Computed values

[r2SCAN] Ra2CaOsO6 (Fm-3m): intraband plasma frequency = 0.80 eV, root mean square (RMS) electron velocity on the Fermi surface = 0.86 ×10⁵ m/s, resistivity–mean free path product (ρλ) = 76.0 ×10⁻¹⁶ Ω m²
[r2SCAN] Sc6Zn3Ga (P21/m): intraband plasma frequency = 1.59 eV, root mean square (RMS) electron velocity on the Fermi surface = 1.53 ×10⁵ m/s, resistivity–mean free path product (ρλ) = 32.9 ×10⁻¹⁶ Ω m², ωp,min = 1.50 eV, max. plasma freq. = 1.70 eV, best-axis ρλ = 29.7 ×10⁻¹⁶ Ω m²
[r2SCAN] Mg13Ga16 (I-43m): intraband plasma frequency = 3.82 eV, root mean square (RMS) electron velocity on the Fermi surface = 5.47 ×10⁵ m/s, resistivity–mean free path product (ρλ) = 20.5 ×10⁻¹⁶ Ω m²
[r2SCAN] TaCoRuIr (Pmmm): intraband plasma frequency = 4.59 eV, root mean square (RMS) electron velocity on the Fermi surface = 4.22 ×10⁵ m/s, resistivity–mean free path product (ρλ) = 10.5 ×10⁻¹⁶ Ω m², ωp,min = 3.33 eV, max. plasma freq. = 5.37 eV, best-axis ρλ = 7.68 ×10⁻¹⁶ Ω m²